First-principles data

tin zinc selenide Sn4ZnSe5 in I4, tetragonal; PET-OMat-S (machine-learned potential); lowest optical phonon at the zone centre (negative if imaginary): -38.72 cm⁻¹
Ta-W-Al compound TaW2Al6 in C222, orthorhombic; PET-MAD-S 1.6 (machine-learned potential); lowest optical phonon at the zone centre (negative if imaginary): -92.94 cm⁻¹
Hf-Mn-Co compound Hf2MnCo3 in R-3m, rhombohedral; PBEsol; lowest optical phonon at the zone centre (negative if imaginary): 124.6 cm⁻¹
Co2InAsP in Fmm2, orthorhombic; MACE-MPA-0 (machine-learned potential) (remark: doubtful: it relaxed to a cell whose proportions differ from the given one's by over 8%); lowest optical phonon at the zone centre (negative if imaginary): 77.99 cm⁻¹
Hg6S4SeTe in Cm, monoclinic; PET-OMat-S (machine-learned potential); lowest optical phonon at the zone centre (negative if imaginary): 14.99 cm⁻¹
YCuAlGa in Cmc21; PET-OMat-S (machine-learned potential); lowest optical phonon at the zone centre (negative if imaginary): 92.41 cm⁻¹
magnesium aluminum lead oxide MgAl2PbO6 in R3, rhombohedral; optPBE-vdW; lowest optical phonon at the zone centre (negative if imaginary): 158.7 cm⁻¹
C2H16Ga9N in P21, monoclinic; PET-OMat-S+D3(BJ) (machine-learned potential); lowest optical phonon at the zone centre (negative if imaginary): 20.21 cm⁻¹
GaSnBi2 in Fm-3m; HSE12s+SOC; lowest optical phonon at the zone centre (negative if imaginary): 46.72 cm⁻¹
lanthanum nickel carbide La3Ni2C6 in I4/mmm, tetragonal; PET-MAD-S 1.6 (machine-learned potential); lowest optical phonon at the zone centre (negative if imaginary): -350.9 cm⁻¹
magnesium zinc silicide MgZnSi in P63/mmc, hexagonal; HSEsol; lowest optical phonon at the zone centre (negative if imaginary): -95.70 cm⁻¹
YCdAsO in P4/nmm; PBEsol; lowest optical phonon at the zone centre (negative if imaginary): 45.98 cm⁻¹
Ga4Cu2AsPSe4 in C222, orthorhombic; PET-OMAD-S (machine-learned potential); lowest optical phonon at the zone centre (negative if imaginary): 60.00 cm⁻¹
MgSnZn2O4 in Pmm2; MACE-MPA-0 (machine-learned potential); lowest optical phonon at the zone centre (negative if imaginary): 88.89 cm⁻¹
La2Se2HF in P-6m2, hexagonal; PET-MAD-S 1.6+D3(BJ) (machine-learned potential); lowest optical phonon at the zone centre (negative if imaginary): 82.57 cm⁻¹
Ti3Ni5Al2 in P4/mmm; SevenNet-0 (machine-learned potential); lowest optical phonon at the zone centre (negative if imaginary): 49.84 cm⁻¹
HfPdCuIn in F-43m; PBEsol; lowest optical phonon at the zone centre (negative if imaginary): 115.8 cm⁻¹
nickel cobalt silicide Ni2CoSi in F-43m, cubic; MACE-MPA-0 (machine-learned potential); lowest optical phonon at the zone centre (negative if imaginary): 195.5 cm⁻¹
Cd-La-Zn compound Cd4LaZn in Pmma, orthorhombic; PET-OMAD-S (machine-learned potential); lowest optical phonon at the zone centre (negative if imaginary): 41.27 cm⁻¹
Ge7C in Pm, monoclinic; SevenNet-0 (machine-learned potential) (remark: doubtful: it relaxed to a cell whose proportions differ from the given one's by over 8%); lowest optical phonon at the zone centre (negative if imaginary): 47.33 cm⁻¹
titanium niobium cobalt silicide Ti2NbCoSi4 in Pmmm, orthorhombic; MACE-MPA-0 (machine-learned potential) (remark: doubtful: it relaxed to a cell whose proportions differ from the given one's by over 8%); lowest optical phonon at the zone centre (negative if imaginary): -182.0 cm⁻¹
CoGeSi in P63/mmc, hexagonal; MACE-MPA-0 (machine-learned potential); lowest optical phonon at the zone centre (negative if imaginary): -171.2 cm⁻¹
yttrium scandium gallium nitride YSc2GaN4 in Pmmm, orthorhombic; PET-OMat-S (machine-learned potential); lowest optical phonon at the zone centre (negative if imaginary): -136.3 cm⁻¹
Li-Rh-Ga compound Li2RhGa in F-43m, cubic, +1.2% biaxial strain in the (001) plane; rev-vdW-DF2; lowest optical phonon at the zone centre (negative if imaginary): 175.0 cm⁻¹